| Crystal | Space group | Method | Result |
|---|---|---|---|
| Mg2Ni3Si | P63/mmc | r2SCAN meta-GGA | intraband plasma frequency 3.67 eV; rms Fermi velocity ⟨v_F²⟩^(1/2) 4.04 ×10⁵ m/s; product of electrical resistivity ρ and carrier mean free path λ 16.7 ×10⁻¹⁶ Ω m²; minimum unscreened plasma frequency 2.98 eV; ωp,max 4.76 eV; figure of merit ρλ along the optimal transport axis 10.2 ×10⁻¹⁶ Ω m² |
| MnGa2AsO8 | Cmmm | r2SCAN+U | single-crystal elastic constant C44 94.5 GPa; single-crystal elastic constant C55 138 GPa; single-crystal elastic constant C66 57.8 GPa |